Calculated properties

ZB gallium monoarsenide, point defect Er$_\text{Ga}$, neutral
functional: r2SCAN
distance from Er to As (the 4 nearest As): 2.69 Å
stretching force constant between Er and As (the 4 nearest As): 7.5 eV/Å²